Simulation summary

α-cristobalite SiO2(101) terminated by 4.9 non-geminal single silanol groups per nm², reaction O-SiH2(NEt2)* + O → O-SiH(NEt2)* + OH (hydrogen abstraction by a radical; following O-H* + SiH2(NEt2)2 → O-SiH2(NEt2)* + HNEt2; the grafted Si is bonded to one O of the surface), slab model with a 1.63 nm² lateral cell by ωB97M-V//r²SCAN+rVV10 (remark: not checked against measurements; a lower path may exist; a spin crossing wasn't calculated; the path was followed in a higher electronic state; the saddle may be that of another motion) -> Ea from the adsorbed state 0.00 eV, apparent activation energy (TS relative to the separated reactants) -0.13 eV, reverse barrier from the adsorbed products 6.37 eV, overall barrier height, largest energy difference between any state and a later, higher one, counting desorption 6.21 eV
zinc-blende SiGe (space group F-43m), interstitial H next to interstitial O, an ordered alloy, charge 0, spin 1/2, about Cs symmetry, nucleus: O with 1 Si at 1.63 Å and 1 Ge at 1.85 Å, part of the defect, 2.6 Å from the atom with the most spin by DFT-HSE06 (remark: this charge is never the stable one) -> principal component of A(¹⁷O) with the smallest absolute value -80.2 MHz, intermediate-magnitude principal value of the ¹⁷O hyperfine tensor -80.5 MHz, principal component of A(¹⁷O) with the largest absolute value -91.0 MHz, core-polarization contribution to the ¹⁷O isotropic hyperfine coupling constant 1.14 MHz